Computed values

r²SCAN run on WRu8 intermetallic [I4/mmm, #139] finished: volume = 13.8 Å³ per atom